Task: estimate the r²SCAN ΔSCF result for a Ga atom (with a share of the trapped electrons; neighbours O at 1.85, 1.85 and 2.19 Å; nearest metal Zn at 2.39 Å; 2.82 Å from the defect) at interstitial H (charge -1; as a hydroxyl; nearest metals Ga at 2.5 Å, Zn at 2.5 Å, Ga at 2.5 Å, Ga at 2.7 Å and Ga at 2.8 Å) in amorphous Ga-Zn oxide (Ga:Zn = 2:1) (remark: not checked against measurements; a learned potential made the glass; metals trap two of the electrons; without the cell's charged background, about 0.2 eV higher per unit of positive charge).
Answer: core-electron binding energy shift ΔCEBE of Ga 2p from the Ga mean in the defect-free film -0.36 eV

Task: estimate the HSE06 ΔSCF on r²SCAN geometries result for a Ga atom (neighbours O at 1.86, 1.90 and 1.91 Å; H at 1.56 Å; nearest metal Ga at 2.93 Å; 1.56 Å from the defect) at an O vacancy holding one H (charge -1; as H on metal; the missing O was bonded to 1 Ga and 3 Zn; nearest metals Ga at 1.8 Å, Zn at 2.6 Å, Zn at 2.6 Å, Zn at 2.7 Å and Ga at 2.8 Å) in amorphous GaZnO_x (Ga/Zn = 1/1) (remark: not checked against measurements; a learned potential made the glass; metals trap two of the electrons; includes a lasting rearrangement of the glass; without the cell's charged background, about 0.2 eV higher per unit of positive charge).
Answer: core-electron binding energy shift ΔCEBE of Ga 2p from the Ga mean in the defect-free film 0.56 eV

Task: estimate the r²SCAN ΔSCF result for a Ga atom (with a share of the trapped electrons; neighbours O at 1.92, 1.93 and 1.97 Å; nearest metal Zn at 2.63 Å; 1.55 Å from the defect) at an O vacancy holding one H (charge -1; as H on metal; the missing O was bonded to 1 In, 2 Ga and 1 Zn; nearest metals Ga at 1.5 Å, Zn at 1.7 Å, In at 2.4 Å, Ga at 2.5 Å and Ga at 2.9 Å) in amorphous InGaZnO₄ (remark: not checked against measurements; a learned potential made the glass; it may ionize in a larger cell; metals trap two of the electrons, and in HSE06 such forms are almost never as stable as charge +1; without the cell's charged background, about 0.2 eV higher per unit of positive charge).
Answer: core-electron binding energy shift ΔCEBE of Ga 2p from the Ga mean in the defect-free film -0.48 eV

Task: estimate the HSE06 ΔSCF on r²SCAN geometries result for a Ga atom (with a share of the trapped electrons; neighbours O at 1.88, 1.94, 1.96 and 2.03 Å; nearest metal Ga at 2.57 Å; 4.29 Å from the defect) at interstitial H (charge -1; as a hydroxyl; nearest metals Ga at 2.4 Å, In at 2.4 Å, Ga at 2.5 Å, Zn at 2.6 Å and Ga at 2.7 Å) in amorphous In-Ga-Zn oxide (In:Ga:Zn = 1:4:1) (remark: not checked against measurements; a learned potential made the glass; metals trap two of the electrons, and in HSE06 such forms are almost never as stable as charge +1; without the cell's charged background, about 0.2 eV higher per unit of positive charge).
Answer: core-electron binding energy shift ΔCEBE of Ga 2p from the Ga mean in the defect-free film 0.08 eV

Q: What does HSE06 ΔSCF on r²SCAN geometries give for a Ga atom (neighbours O at 1.84, 1.85, 1.90 and 1.92 Å; nearest metal Ga at 2.95 Å; 1.72 Å from the defect) at an O vacancy (charge +2; the missing O was bonded to 3 Ga; nearest metals Ga at 1.7 Å, Ga at 2.1 Å, Ga at 2.8 Å, Ga at 3.1 Å and Ga at 3.6 Å) in amorphous Ga₂O₃ (remark: not checked against measurements; a learned potential made the glass; includes a lasting rearrangement of the glass; without the cell's charged background, about 0.2 eV higher per unit of positive charge)?
A: The core-electron binding energy shift ΔCEBE of Ga 2p from the Ga mean in the defect-free film is 1.33 eV.

Q: What does r²SCAN ΔSCF give for a Ga atom (with a share of the trapped electrons; neighbours O at 1.84, 1.91 and 1.95 Å; nearest metal Ga at 2.39 Å; 2.47 Å from the defect) at interstitial H (charge -1; as a hydroxyl; nearest metals Ga at 2.3 Å, Ga at 2.5 Å, Ga at 2.6 Å, Zn at 2.7 Å and Ga at 2.9 Å) in amorphous GaZnO_x (Ga/Zn = 5/1) (remark: not checked against measurements; a learned potential made the glass; metals trap two of the electrons; without the cell's charged background, about 0.2 eV higher per unit of positive charge)?
A: The core-electron binding energy shift ΔCEBE of Ga 2p from the Ga mean in the defect-free film is -0.42 eV.

Q: What does HSE06 ΔSCF give for a Ga atom (bonded to 3 N at 1.98 to 2.03 Å and 1 Ga at 2.62 Å; 1.8 Å from the defect's centre; 3.8 Å into the GaN from the interface) at an N vacancy (charge -1; 4.4 Å into the GaN from the interface) in a stack of SiO₂-on-GaN heterostructure with (11̄00) substrate orientation (remark: atoms' shifts narrowly missed their lab check; one small model of the interface)?
A: The Ga 2p core-level shift relative to the mean binding energy inside defect-free GaN is -0.98 eV.

Task: estimate the r²SCAN ΔSCF on HSE06 geometries result for a Ga atom (bonded to 3 N at 1.93 to 1.94 Å; 2.0 Å from the defect's centre; 3.6 Å into the GaN from the interface at the Ga face (0001) of GaN) at an N vacancy (charge +1; 4.2 Å into the GaN from the interface at the Ga face (0001) of GaN) in a stack of pseudomorphic Al0.25Ga0.75N on GaN(0001) (remark: atoms' shifts narrowly missed their lab check; one small model of the interface; the alloy is an ordered stand-in).
Answer: Ga 2p core-level shift relative to the same atom in the defect-free structure 0.52 eV

Q: What does r²SCAN ΔSCF on HSE06 geometries give for a Ga atom (bonded to 4 N at 1.86 to 2.05 Å; 1.9 Å from the defect's centre; 1.5 Å into the GaN from the interface at the N face (000-1) of GaN) at an N dangling bond (backed by three Ga) (charge -1; 1.1 Å into the GaN from the interface at the N face (000-1) of GaN) in a stack of HfO₂-on-GaN heterostructure with (0001) substrate orientation (remark: atoms' shifts narrowly missed their lab check; one small model of the interface)?
A: The Ga 2p core-level shift relative to the same atom in the defect-free structure is -0.70 eV.

Task: estimate the r²SCAN ΔSCF result for a Ga atom (with a share of the trapped electrons; neighbours O at 1.86, 1.92 and 1.96 Å; nearest metal Ga at 2.48 Å; 1.73 Å from the defect) at an O vacancy (charge 0; the missing O was bonded to 3 Ga; nearest metals Ga at 1.4 Å, Ga at 1.7 Å, Ga at 2.4 Å, Zn at 3.4 Å and Zn at 3.7 Å) in amorphous GaZnO_x (Ga/Zn = 1/2) (remark: not checked against measurements; a learned potential made the glass; includes a lasting rearrangement of the glass).
Answer: core-electron binding energy shift ΔCEBE of Ga 2p from the Ga mean in the defect-free film -0.03 eV